Calculated properties

| formula | space group | case | functional | remark | result |
|---|---|---|---|---|---|
| diamond-cubic Ge | Fd-3m | substitutional Cr impurity, at the measured lattice, charge -1, spin 3/2, about C3v symmetry, nucleus: Ge with 4 Ge at 2.45 to 2.46 Å, 3.97 Å from the atom with the most spin, mean of 6 alike | PBEsol on HSE06 geometries | may be spin-contaminated; sensitive to the k-mesh | N↑ − N↓ in the atom's Voronoi cell -0.008 electrons |
| baddeleyite-type HfO2 | - | Zr-S pair (Zr_Hf–S_O), charge -1, spin 1/2, on the O site with 3 Hf at a mean 2.08 Å, about C1 symmetry, nucleus: Hf with 7 O at 2.05 to 2.25 Å, 3.49 Å from the atom with the most spin | HSE06 | - | N↑ − N↓ in the atom's Voronoi cell 0.011 electrons; atomic d spin population ρd (PAW sphere) 0.011 electrons |
| wurtzite AlN | P63mc | Tc-for-Al substitution, charge +1, spin 1/2, about Cs symmetry, nucleus: Tc with 4 N at 1.90 to 2.07 Å, part of the defect and with the most spin | r²SCAN on HSE06 geometries | - | N↑ − N↓ in the atom's Voronoi cell 0.771 electrons |
| baddeleyite (ZrO2) | - | vacancy-Nb pair (V_O–Nb_Zr), charge -2, spin 1/2, on the O site with 4 Zr at a mean 2.21 Å, about C1 symmetry, nucleus: Nb with 6 O at 2.07 to 2.36 Å, part of the defect and with the most spin | HSE06 | - | N↑ − N↓ in the atom's Voronoi cell 0.886 electrons; s-orbital spin population in the atom's PAW sphere 0.007 electrons; atomic p spin population ρp (PAW sphere) 0.008 electrons; atomic d spin population ρd (PAW sphere) 0.797 electrons |
| diamond cubic Si | Fd-3m | Ga on Si's site next to Te on Si's site, charge 0, spin 1/2, about C3v symmetry, nucleus: Si with 4 Si at 2.36 Å, 4.48 Å from the atom with the most spin, mean of 3 alike, the higher in isotropic coupling's size of 2 such | HSE06 | the cell is far too small for this state; sensitive to the k-mesh | N↑ − N↓ in the atom's Voronoi cell 0.003 electrons; s-orbital spin population in the atom's PAW sphere 0.002 electrons |
| 3C-SiC | F-43m | native Si interstitial, 3C polytype, charge +2, spin 1, about C3v symmetry, nucleus: Si with 4 C at 1.82 to 2.01 Å and 1 Si at 2.38 Å, 2.38 Å from the atom with the most spin, mean of 3 alike | DD-PBE0 on HSE06 geometries | the ground state is unsure; the cell is far too small for this state | N↑ − N↓ in the atom's Voronoi cell 0.035 electrons |
| hafnium zirconium oxide (HfZrO4) | Pc | La-F pair (La_Zr–F_O), polar orthorhombic phase, Hf and Zr in alternate (001) planes, charge -1, spin 1/2, on the O site with 1 Hf and 2 Zr at a mean 2.11 Å, about C1 symmetry, nucleus: Hf with 7 O at 2.06 to 2.23 Å, 3.38 Å from the atom with the most spin | PBEsol on HSE06 geometries | this charge is never the stable one | N↑ − N↓ in the atom's Voronoi cell 0.028 electrons |
| sapphire (Al2O3) | - | Zr-Mg pair (Zr_Al–Mg_Al), charge +1, spin 1/2, about C1 symmetry, nucleus: Al with 6 O at 1.85 to 1.95 Å, 3.28 Å from the atom with the most spin | PBEsol on HSE06 geometries | - | N↑ − N↓ in the atom's Voronoi cell 0.000 electrons |